Simulation summary

PBEsol predicts that ordered Mg0.5Zn0.5Sc (No. 123) (remark: without LO-TO splitting) has an ω_max(Γ) of 249 cm^-1.

AM05 gives KBaSb (No. 194) (remark: without LO-TO splitting) an ω_max(Γ) of 138 cm^-1.

PBEsol predicts that Y3Pt2AuZn3 (No. 189) (remark: without LO-TO splitting) has an ω_max(Γ) of 188 cm^-1.

PBEsol predicts that BaSrZr2O6 (No. 121) (remark: without LO-TO splitting) has an ω_max(Γ) of 787 cm^-1.